Calculated properties

a-In-Ga-O (cation ratio In:Ga = 1:5), O atom (neighbours Ga at 1.85 Å (which has 5 O), Ga at 1.88 Å (5 O), Ga at 1.94 Å (4 O); 2.62 Å from the defect) at an O vacancy (charge 0; the missing O was bonded to 3 Ga; nearest metals Ga at 1.5 Å, Ga at 1.6 Å, Ga at 2.1 Å, Ga at 3.3 Å and Ga at 3.4 Å); r2SCAN ΔSCF (remark: not checked against measurements; a learned potential made the glass); core-level O 1s binding-energy shift (relative to its element's mean in the defect-free film) 0.34 eV
bare zinc-blende ZnS(110), O atom (bonded to S and Zn of the surface; O-surface S 1.65 Å, O-surface Zn 1.99 Å) of reacted O3 (split into 3 × O (on S and Zn)), adsorbed at an areal density of 0.82/nm²; PBEsol ΔSCF on r2SCAN+rVV10 geometries (remark: not checked against measurements; other products may be lower); core-level O 1s binding-energy shift (relative to O bonded to O in gaseous O3) -5.19 eV
amorphous In-Ga-Zn oxide (In:Ga:Zn = 2:3:1), O atom (neighbours Ga at 1.85 Å (which has 5 O), In at 2.09 Å (4 O), In at 2.12 Å (6 O); 3.87 Å from the defect) at interstitial H (charge -1; as H on metal; nearest metals Ga at 1.6 Å, In at 2.0 Å, Zn at 3.0 Å, Ga at 3.1 Å and In at 3.5 Å); r2SCAN ΔSCF (remark: not checked against measurements; a learned potential made the glass; usually not the lowest form at this charge; includes a lasting rearrangement of the glass; without the cell's charged background, about 0.2 eV higher per unit of positive charge); core-level O 1s binding-energy shift (relative to its element's mean in the defect-free film) -0.67 eV
m-zirconia, O_i-Ta_Zr associate, charge -1, atom: O with 1 Ta at 2.02 Å, 2 Zr at 2.16 to 2.25 Å and 5 O at 2.31 to 2.60 Å, part of the defect; r2SCAN ΔSCF (remark: such values missed their lab check); core-level O 1s binding-energy shift (relative to the mean over O's sites in the perfect crystal) -0.85 eV; initial-state part of the O 1s shift (relative to the mean over O's sites in the perfect crystal) -0.61 eV; final-state (screening) part of the O 1s shift (relative to the mean over O's sites in the perfect crystal) -0.24 eV
Si4O5N2 on (001)-oriented Si, O atom (bonded to 2 Si at 1.63 to 1.65 Å with an angle of 168°; 5.4 Å from the defect's centre; 0.5 Å into the amorphous Si4O5N2 from the interface) at an N vacancy (charge -1; 1.6 Å into the amorphous Si4O5N2 from the interface) in a stack; PBEsol ΔSCF on HSE06 geometries (remark: atoms' shifts narrowly missed their lab check; one small model of the interface); core-level O 1s binding-energy shift (relative to the same atom without the defect) -0.23 eV; initial-state part of the O 1s shift (relative to the same atom without the defect) -0.20 eV; final-state (screening) part of the O 1s shift (relative to the same atom without the defect) -0.03 eV
Si2N2O (space group Cmc21), Al on Si's site next to C on N's site, charge 0, atom: O with 1 Si at 1.59 Å and 1 Al at 1.69 Å, 1.7 Å from the defect; PBEsol ΔSCF on r2SCAN geometries (remark: such values missed their lab check; less sure, as charge may have moved towards the hole); core-level O 1s binding-energy shift (relative to the perfect crystal) -1.14 eV
a-In-Ga-O (cation ratio In:Ga = 1:1), O atom (of a hydroxyl; neighbours Ga at 1.92 Å (which has 4 O), In at 2.15 Å (4 O); H at 0.987 Å; 0.99 Å from the defect) at an O vacancy holding two H (charge +2; as one H on metal and a hydroxyl; the missing O was bonded to 3 In and 1 Ga; nearest metals In at 2.0 Å, In at 2.2 Å, Ga at 2.4 Å, In at 2.8 Å and In at 3.8 Å); HSE06 ΔSCF on r2SCAN geometries (remark: a learned potential made the glass; without the cell's charged background, about 0.2 eV higher per unit of positive charge); core-level O 1s binding-energy shift (relative to its element's mean in the defect-free film) 1.68 eV
α-beryllium oxide, H_i-V_O associate, charge +1, atom: O with 4 Be at 1.58 to 1.68 Å, 2.7 Å from the defect; r2SCAN ΔSCF (remark: such values missed their lab check; the H fills the vacancy); core-level O 1s binding-energy shift (relative to the perfect crystal) 0.80 eV; initial-state part of the O 1s shift (relative to the perfect crystal) 0.83 eV; final-state (screening) part of the O 1s shift (relative to the perfect crystal) -0.03 eV
amorphous HfO2 on monolayer WSe2, O atom (bonded to 4 Hf at 2.13 to 2.35 Å; 2.1 Å from the defect's centre; 6.3 Å into the amorphous HfO2 from the interface) at an O vacancy (charge +2; 4.2 Å into the amorphous HfO2 from the interface) in a stack; r2SCAN ΔSCF on HSE06+D3(BJ) geometries (remark: atoms' shifts narrowly missed their lab check; one small model of the interface; atoms move off their sites); core-level O 1s binding-energy shift (relative to the same atom without the defect) 0.57 eV
hydroxyl-terminated beta-Ga2O3 (010) surface carrying 5.8 OH/nm² at terminal sites and 5.8 OH/nm² at bridging sites, O atom (in C2H6GaO; bonded to H and Ga, and to Ga of the surface; accepting an H bond from O) of the adsorbed product of the step O-GaEt2* + H2O → O-GaEt(OH)* + C2H6 (earlier: GaEt3 binds at O-H and loses Et as C2H6), adsorbed at an areal density of 0.73/nm²; PBEsol ΔSCF on r2SCAN+rVV10 geometries (remark: not checked against measurements; the product may have lower forms); core-level O 1s binding-energy shift (relative to O bonded to 2 H in gaseous H2O) -2.69 eV
amorphous In-Zn oxide (In:Zn = 1:2), O atom (neighbours Zn at 2.07 Å (which has 4 O), Zn at 2.12 Å (4 O), In at 2.16 Å (5 O), In at 2.20 Å (5 O); 3.0 Å from the defect) at an O vacancy holding one H (charge +1; as H on metal; the missing O was bonded to 1 In and 3 Zn; nearest metals Zn at 1.9 Å, Zn at 2.0 Å, In at 2.3 Å, Zn at 2.6 Å and Zn at 3.4 Å); r2SCAN ΔSCF (remark: not checked against measurements; a learned potential made the glass; without the cell's charged background, about 0.2 eV higher per unit of positive charge); core-level O 1s binding-energy shift (relative to its element's mean in the defect-free film) -0.25 eV
a-InGaZnO (In:Ga:Zn = 5:1:3), O atom (of a hydroxyl; neighbours In at 2.18 Å (which has 5 O), In at 2.20 Å (6 O), Zn at 2.38 Å (5 O); H at 0.998 Å; 1.0 Å from the defect) at interstitial H (charge +1; as a hydroxyl; nearest metals Zn at 2.4 Å, Ga at 2.4 Å, In at 2.4 Å, In at 2.5 Å and Zn at 2.6 Å); LAK ΔSCF on r2SCAN geometries (remark: a learned potential made the glass; without the cell's charged background, about 0.2 eV higher per unit of positive charge); core-level O 1s binding-energy shift (relative to its element's mean in the defect-free film) 1.11 eV
bare 4H-SiC(11-20), O atom (bonded to C, and to Si of the surface) of intact adsorbed acetic acid, coverage 0.93 per nm²; r2SCAN ΔSCF on r2SCAN+rVV10 geometries (remark: not checked against measurements; at best metastable, as a reacted form is lower); core-level O 1s binding-energy shift (relative to O bonded to C in gaseous AcOH) -1.39 eV; initial-state part of the O 1s shift (relative to O bonded to C in gaseous AcOH) 0.82 eV; final-state (screening) part of the O 1s shift (relative to O bonded to C in gaseous AcOH) -2.21 eV
amorphous HfO2/amorphous InGaZnO4 heterostructure, O atom (bonded to 2 Ga at 1.81 to 1.82 Å with an angle of 110°; 3.7 Å from the defect's centre; 4.4 Å into the amorphous InGaZnO4 from the interface) at a Ga vacancy with added 2 H (charge -1; 4.0 Å into the amorphous InGaZnO4 from the interface) in a stack; r2SCAN ΔSCF on HSE06 geometries (remark: atoms' shifts narrowly missed their lab check; one small model of the interface; includes a wider rearrangement of the stack; the passivant doesn't stay bonded at the defect); core-level O 1s binding-energy shift (relative to the same atom without the defect) -0.72 eV
TiN(001)/a-HfO2/TiN(001) stack, O atom (bonded to 3 Hf at 2.04 to 2.13 Å; 2.0 Å from the defect's centre; 3.5 Å into the amorphous HfO2 from the electrode's outer plane) at interstitial H (1.6 Å into the amorphous HfO2 from the electrode's outer plane) in a stack; PBEsol ΔSCF on r2SCAN geometries (remark: atoms' shifts narrowly missed their lab check; one small model of the interface; the stack has a lower, rebuilt form; includes a wider rearrangement of the stack; atoms move off their sites); core-level O 1s binding-energy shift (relative to the same atom without the defect) -0.07 eV; initial-state part of the O 1s shift (relative to the same atom without the defect) -0.29 eV; final-state (screening) part of the O 1s shift (relative to the same atom without the defect) 0.22 eV
bare Rh(111), O atom (bonded to Mo) of intact adsorbed MoOCl4, coverage 1.01 per nm²; r2SCAN ΔSCF on r2SCAN+rVV10 geometries (remark: not checked against measurements; at best metastable, as a reacted form is lower; a charge-transfer final state, so the main line may lie higher); core-level O 1s binding-energy shift (relative to O bonded to Mo in gaseous MoOCl4, after adding the adsorbate-free surface's work function) -3.99 eV; final-state (screening) part of the O 1s shift (relative to O bonded to Mo in gaseous MoOCl4, after adding the adsorbate-free surface's work function) -2.67 eV
amorphous Ga-Zn oxide (Ga:Zn = 1:5), O atom (neighbours Zn at 1.77 Å (which has 2 O), Zn at 1.91 Å (4 O), Zn at 1.92 Å (4 O); 3.07 Å from the defect) at an O vacancy (charge +2; the missing O was bonded to 1 Ga and 2 Zn; nearest metals Ga at 1.8 Å, Zn at 2.1 Å, Zn at 2.5 Å, Zn at 3.2 Å and Zn at 3.6 Å); r2SCAN ΔSCF (remark: not checked against measurements; a learned potential made the glass; without the cell's charged background, about 0.2 eV higher per unit of positive charge); core-level O 1s binding-energy shift (relative to its element's mean in the defect-free film) -0.20 eV
o-Hf0.5Zr0.5O2(100) on a-SiO2, O atom (bonded to 2 Zr at 2.11 to 2.24 Å and 2 Hf at 2.15 to 2.17 Å; 2.5 Å from the defect's centre; 5.2 Å into the orthorhombic Hf0.5Zr0.5O2 from the interface) at an O vacancy (charge -2; 4.5 Å into the orthorhombic Hf0.5Zr0.5O2 from the interface) in a stack; HSE06 ΔSCF (remark: atoms' shifts narrowly missed their lab check; one small model of the interface; the alloy is an ordered stand-in); core-level O 1s binding-energy shift (relative to the mean line inside the orthorhombic Hf0.5Zr0.5O2 without the defect) 0.14 eV
amorphous In-Ga-Zn oxide (In:Ga:Zn = 3:1:1), hydroxyl's O at an O vacancy holding two H (charge +2); r2SCAN ΔSCF (remark: a learned potential made the glass; without the cell's charged background, about 0.2 eV higher per unit of positive charge; some sites include a lasting rearrangement of the glass); core-level O 1s binding-energy shift (relative to its element's mean in the defect-free film, mean over 8 sites) 1.46 eV; core-level O 1s binding-energy shift (relative to its element's mean in the defect-free film, lowest of 8 sites) 0.53 eV; core-level O 1s binding-energy shift (relative to its element's mean in the defect-free film, highest of 8 sites) 1.99 eV
a-In-Ga-O (cation ratio In:Ga = 1:2), O atom (neighbours Ga at 1.78 Å (which has 4 O), In at 2.11 Å (5 O), In at 2.15 Å (6 O); 2.78 Å from the defect) at an O vacancy holding one H (charge +1; as H on metal; the missing O was bonded to 3 Ga; nearest metals Ga at 1.6 Å, Ga at 2.8 Å, Ga at 2.9 Å, In at 3.1 Å and Ga at 3.5 Å); r2SCAN ΔSCF (remark: not checked against measurements; a learned potential made the glass; without the cell's charged background, about 0.2 eV higher per unit of positive charge); core-level O 1s binding-energy shift (relative to its element's mean in the defect-free film) -0.63 eV
a-In-Ga-O (cation ratio In:Ga = 3:1), O atom (neighbours Ga at 1.85 Å (which has 4 O), In at 2.14 Å (5 O), In at 2.18 Å (5 O); 2.61 Å from the defect) at an O vacancy (charge 0; the missing O was bonded to 3 In and 1 Ga; nearest metals In at 1.5 Å, In at 2.4 Å, Ga at 2.5 Å, In at 2.6 Å and In at 2.8 Å); LAK ΔSCF on r2SCAN geometries (remark: not checked against measurements; a learned potential made the glass; it may ionize in a larger cell; includes a lasting rearrangement of the glass); core-level O 1s binding-energy shift (relative to its element's mean in the defect-free film) 0.07 eV
a-SiO2/a-InGaZnO4 stack (model 2), O atom (bonded to 2 Si at 1.63 to 1.64 Å with an angle of 126°; 2.7 Å from the defect's centre; 1.1 Å into the amorphous SiO2 from the interface) at an O vacancy with added N (charge -1; 1.7 Å into the amorphous SiO2 from the interface) in a stack; HSE06 ΔSCF (remark: atoms' shifts narrowly missed their lab check; one small model of the interface; includes this model's interface dipole); core-level O 1s binding-energy shift (relative to the mean line inside the amorphous InGaZnO4 without the defect) 0.77 eV
amorphous InGaZnO4 with a surface OH density of 6.9 nm⁻², O atom (in C5H14NOSn; bonded to H and Sn; donating an H bond to O) of the adsorbed product of the step O-Sn(iPr)(NMe2)2* + H2O → O-Sn(iPr)(NMe2)(OH)* + HNMe2 (earlier: Sn(iPr)(NMe2)3 binds at O-H and loses NMe2 as HNMe2), adsorbed at an areal density of 0.86/nm²; r2SCAN ΔSCF on r2SCAN+rVV10 geometries (remark: not checked against measurements; one small patch, and a learned potential made the glass; the surface is metastable, as it has a lower form; the product may have lower forms); core-level O 1s binding-energy shift (relative to O bonded to 2 H in gaseous H2O) -4.34 eV; initial-state part of the O 1s shift (relative to O bonded to 2 H in gaseous H2O) -0.88 eV; final-state (screening) part of the O 1s shift (relative to O bonded to 2 H in gaseous H2O) -3.46 eV
a-Ga-Zn-O (cation ratio Ga:Zn = 2:1), O atom (neighbours Ga at 1.85 Å (which has 4 O), Ga at 1.87 Å (4 O), Ga at 1.92 Å (4 O); 3.99 Å from the defect) at an O vacancy (charge +2; the missing O was bonded to 2 Ga and 1 Zn; nearest metals Ga at 2.1 Å, Zn at 2.1 Å, Ga at 2.5 Å, Zn at 2.8 Å and Ga at 3.1 Å); LAK ΔSCF on r2SCAN geometries (remark: not checked against measurements; a learned potential made the glass; includes a lasting rearrangement of the glass; without the cell's charged background, about 0.2 eV higher per unit of positive charge); core-level O 1s binding-energy shift (relative to its element's mean in the defect-free film) 0.49 eV